Calculated properties

Crystal & Symmetry & System & Method & Result \\
\hline
orthorhombic ordered AlP$_{0.5}$Sb$_{0.5}$ & Pmn2$_1$ & - & HSE06@PBE & calculated band gap 1.1 eV \\
Cd3ZnS3Se & R3m & neutral Cd-on-Zn antisite, 32-atom cell & PBEsol+D3 & calculated widest DOS gap near the Fermi level E$_F$ 0.946 eV; calculated energy gap between occupied and unoccupied states 0.946 eV \\